| formula | symmetry | functional | volume dependence of the magnetic moment, ∂ln m/∂ln V | bulk modulus of elasticity [GPa] |
|---|---|---|---|---|
| HfCoCuSn | #216 | r²SCAN | 4.44 | 151 |
| YCrOSe2 | #12 | r²SCAN | 0.39 | 100 |
| Hf2V3Al | #166 | r²SCAN | 4.06 | 110 |
| YScMg | #107 | r²SCAN | 0.01 | 46.2 |
| ScZr5Zn4 | #123 | r²SCAN | 1.20 | 101 |
| NiRh7 | #225 | r²SCAN | 2.30 | 265 |
| MoCoIr2 | #38 | r²SCAN | 1.87 | 306 |
| Cr2ZrO7 | #58 | r2SCAN+U | 0.60 | 116 |
| LaMn2Pt3 | P6/mmm | r²SCAN | 0.45 | 137 |
| Ba2CuN2 | #139 | r²SCAN | 0.07 | 63.0 |
| La4P2Se | #166 | r2SCAN+rVV10 | 0.33 | 56.0 |
| PdAsO4 | #8 | r²SCAN | -3.87 | 107 |
| Nb6VAl | #200 | r²SCAN | 4.35 | 168 |
| CrPt2Cu | #123 | r²SCAN | 0.56 | 206 |
| Y2TiTaSi2 | #115 | r²SCAN | 0.11 | 102 |
| Sr6Ca2Mg | #136 | r²SCAN | 2.09 | 13.4 |
| ScTiCo4Al2 | #123 | r²SCAN | 3.00 | 145 |
| NiCo3As3S5 | #146 | r²SCAN | 1.71 | 123 |
| CuV4Se8 | #216 | r²SCAN | 0.56 | 65.9 |
| Ca2HfRuO6 | #14 | r²SCAN | 0.06 | 180 |
| ZnInMoF6 | #149 | r2SCAN+U | 0.00 | 34.2 |
| HfCrRuGa | #216 | r²SCAN | 0.83 | 171 |
| Ca3Y2Sb3O14 | #12 | r²SCAN | 0.18 | 143 |
| Nb2Se3S | P3m1 | r2SCAN+rVV10 | 0.73 | 35.1 |
| MnSiB | #11 | r²SCAN | 12.8 | 210 |
| Sc2ZrIn3 | #123 | r²SCAN | 0.74 | 81.2 |
| Ca2CoHfO6 | #14 | r2SCAN+U | 1.83 | 182 |
| La6C2O2N | #12 | r²SCAN | 0.77 | 85.0 |
| Cu6InO8Cl | #225 | r²SCAN | 0.25 | 164 |
| MgCo2(PO4)2F2 | P-1 | r2SCAN+U | 0.00 | 92.1 |
| ZrCo2Sn2 | #59 | r²SCAN | 3.27 | 125 |
| Mn6Si5 | Ibam | r²SCAN | 0.93 | 157 |